1. Li2CdZnP2 (R3m): PBEsol (remark: without LO-TO splitting) highest-frequency Γ mode without LO–TO splitting 392 1/cm
2. rhombohedral GaLaO₃ (R-3c): PBE+D3 heat of formation -2.78 eV atom⁻¹
3. AlGaO₃ (R-3): PBE lattice constant a 4.932 angstrom, cell parameter along the c axis 13.41 angstrom, mass density 5.104 g/cm³, average distance from each atom to its closest neighbor 1.899 angstrom, distance from aluminum to the closest atom in its first coordination shell 1.890 angstrom, maximum distance from Al to its first-shell neighbors 1.976 angstrom
4. BaF₄Hg (R-3m): HSE06@PBE calculated direct gap E_g,dir 4.463 eV